{"formula": "CaPdAu2 intermetallic", "sg": "R-3m", "xc": "r2SCAN", "reflectance (450 nm) [%]": 54, "reflectance (550 nm) [%]": 56, "reflectance (633 nm) [%]": 59, "reflectance (650 nm) [%]": 60}
{"formula": "Ni7Ge2Si", "sg": "I4/mmm", "xc": "r2SCAN", "reflectance (450 nm) [%]": 50, "reflectance (550 nm) [%]": 60, "reflectance (633 nm) [%]": 65, "reflectance (650 nm) [%]": 66}
{"formula": "MgCoGa4 intermetallic", "sg": "Pmma", "xc": "r2SCAN", "reflectance (450 nm) [%]": 60, "reflectance (550 nm) [%]": 61, "reflectance (633 nm) [%]": 60, "reflectance (650 nm) [%]": 60}
{"formula": "MgInGa2 intermetallic", "sg": "Cmcm", "xc": "r2SCAN", "reflectance (450 nm) [%]": 81, "reflectance (550 nm) [%]": 79, "reflectance (633 nm) [%]": 76, "reflectance (650 nm) [%]": 75}
{"formula": "Lu5Pb3 intermetallic", "sg": "P63/mcm", "xc": "r2SCAN", "reflectance (450 nm) [%]": 52, "reflectance (550 nm) [%]": 54, "reflectance (633 nm) [%]": 53, "reflectance (650 nm) [%]": 52}
{"formula": "Mg5In3 intermetallic", "sg": "Fmmm", "xc": "r2SCAN", "reflectance (450 nm) [%]": 84, "reflectance (550 nm) [%]": 86, "reflectance (633 nm) [%]": 84, "reflectance (650 nm) [%]": 83}
{"formula": "In3SbTe2", "sg": "I4/mmm", "xc": "r2SCAN+rVV10", "reflectance (450 nm) [%]": 59, "reflectance (550 nm) [%]": 57, "reflectance (633 nm) [%]": 51, "reflectance (650 nm) [%]": 49}
{"formula": "Sc3Cu4Ge4 (scandium copper germanide)", "sg": "Immm", "xc": "r2SCAN", "reflectance (450 nm) [%]": 50, "reflectance (550 nm) [%]": 51, "reflectance (633 nm) [%]": 51, "reflectance (650 nm) [%]": 51}
{"formula": "La3IrPd intermetallic", "sg": "C2/m", "xc": "r2SCAN", "reflectance (450 nm) [%]": 39, "reflectance (550 nm) [%]": 42, "reflectance (633 nm) [%]": 48, "reflectance (650 nm) [%]": 49}
{"formula": "Sr2Ag17 intermetallic", "sg": "R-3m", "xc": "r2SCAN", "reflectance (450 nm) [%]": 81, "reflectance (550 nm) [%]": 87, "reflectance (633 nm) [%]": 88, "reflectance (650 nm) [%]": 89}
{"formula": "Cu3Ag2In8 intermetallic", "sg": "Cmmm", "xc": "r2SCAN", "reflectance (450 nm) [%]": 81, "reflectance (550 nm) [%]": 82, "reflectance (633 nm) [%]": 81, "reflectance (650 nm) [%]": 80}
{"formula": "Sr2AgAl4Ge3 (strontium silver aluminum germanide)", "sg": "P-4m2", "xc": "r2SCAN", "reflectance (450 nm) [%]": 55, "reflectance (550 nm) [%]": 53, "reflectance (633 nm) [%]": 53, "reflectance (650 nm) [%]": 55}